DFT results

formula	case	theory	remark	¹⁷O quadrupole coupling C_Q (eQV_zz/h) [MHz]	asymmetry parameter η of the electric field gradient tensor
am-InGaZnO₄	O atom (bonded to 2 Ga and 1 Zn; 3.58 Å from the defect) at an O vacancy holding two H (charge 0; as two H on metals; the missing O was bonded to 3 In and 1 Zn; nearest metals In at 2.1 Å, In at 2.3 Å, Zn at 2.3 Å, In at 2.4 Å and Zn at 2.9 Å)	r2SCAN meta-GGA	such values missed their lab check; a learned potential made the glass; includes a lasting rearrangement of the glass	3.94	0.68